Calculations on the reaction Ta(NMe2)5 → C10H29N5Ta* + H* (by C-H scission; Ta(NMe2)5 = pentakis(dimethylamido)tantalum) at a full inhibitor layer of (dimethylamino)trimethylsilane (bound by SiMe3(NMe2) → SiC5H14N* + ½ H2; 1.9 per nm²) on bare Ru(0001) (1.57 nm² cell) with r2SCAN+rVV10 (remark: an unconfirmed saddle; the inhibitors move aside, over an unknown barrier) yield a QTAIM charge of the reacting Ru atom at the transition state of 0.05 e, a QTAIM charge of the reacting C atom at the transition state of 0.35 e and a QTAIM charge of the reacting H atom at the transition state of -0.15 e.